DFT-PBE gives SrCa3Hg2Sn2 [P-4m2, no. 115] (uniaxially strained by -1.5% along [001]) a lattice constant a of 5.550 Å, a c of 7.617 Å, a calculated density of 5.991 g/cc, a ⟨dNN⟩ of 3.341 Å, a shortest Sn–neighbor distance in the first coordination shell of 3.323 Å and a maximum distance from Sn to its first-shell neighbors of 3.974 Å.

rev-vdW-DF2 predicts that B6N5P [P-62m, no. 189] (P = 6 GPa) has a lattice constant a of 4.543 Å, a c of 5.981 Å, a calculated density of 2.576 g/cc, a ⟨dNN⟩ of 1.488 Å, a shortest N–neighbor distance in the first coordination shell of 1.415 Å and a maximum distance from N to its first-shell neighbors of 1.518 Å.

DFT-PBEsol gives GaAl7As4Sb4 [Cm] (+1.5% biaxial strain in the (100) plane) a lattice constant a of 28.23 Å, a b-axis lattice constant of 4.242 Å, a c of 7.331 Å, a calculated density of 4.093 g/cc, a ⟨dNN⟩ of 2.536 Å and a shortest As–neighbor distance in the first coordination shell of 2.480 Å.

r2SCAN+rVV10 predicts that SnGeO2 [P4/nmm] (+1.5% biaxial strain in the (001) plane) has a lattice constant a of 3.737 Å, a c of 8.997 Å, a calculated density of 5.904 g/cc, a ⟨dNN⟩ of 2.154 Å, a shortest Sn–neighbor distance in the first coordination shell of 2.208 Å and a maximum distance from Sn to its first-shell neighbors of 2.208 Å.